Calculated properties

the 8-formula-unit anatase TiO<sub>2</sub> supercell with 1 Sn substituted for Ti (film with 0% biaxial strain in the (101) plane, P-42m symmetry, ideal anatase crystal frame, single-domain state at constant strain and 0 K) was studied in r2SCAN+rVV10 with PBEsol's Born charges and ε∞ (remark: this method missed its lab check), where its permittivity between fields of ±1 MV/cm (normal to the film) equals 50.6, its polarization induced by 1 MV/cm (normal to the film, in the stiffer sense) equals 4.33 μC/cm² and its energy density stored at 1 MV/cm (normal to the film, in the stiffer sense) equals 2.14 J/cm³. The band of the O-H stretch of weakly hydrogen-bonded OH bonded to Si (the higher in wavenumber of 2 such; 2 modes per cell) at the reacting site after the step O-H* + HfCl4 → O-HfCl3* + HCl on (101) surface of α-cristobalite SiO<sub>2</sub> with 4.9 Q³ silanols/nm² (simulation cell of 1.6 nm²) was studied in r2SCAN+rVV10 (remark: not checked against measurements; the product may have lower forms), where its infrared intensity (per cell, field normal to the surface) equals 82 km/mol. the gas-phase protolysis PtCl2(CO)2 + HI → PtClI(CO)2 + HCl was studied in PBE0-D3(BJ)//ωB97X-D3(BJ) (remark: the same calculation in ωB97M-V missed its lab check on activation energies), where its activation enthalpy at 298 K (from separated reactants, singlet path) equals 36.8 kJ/mol. Co on Mo's site beside a vacancy of S in free-standing monolayer 2H-MoS2 was studied in DFT-HSE06 (remark: such sites, shapes and spins missed their lab check), where its distance from the Co atom to its nearest neighbour, S (charge -1) equals 2.20 Å, its Bader charge of the Co atom (charge -1) equals 0.58 e, its net spin moment (charge -2) equals 1 μB, its distance from the Co atom to its nearest neighbour, S (charge -2) equals 2.08 Å and its Bader charge of the Co atom (charge -2) equals 0.56 e.